Calculated properties

compound, space group, case, method, result
RuCoSi2, P4mm, at a pressure of 12 GPa, DFT-PBE, density of states within about 0.2 eV of the Fermi level 0.577 states/eV per atom; mean Fermi velocity 2.855 10⁵ m/s
WMoTe4, -, "sheet, -1% uniaxial strain along a shortest lattice vector", DFT-PBE, work function 4.33 eV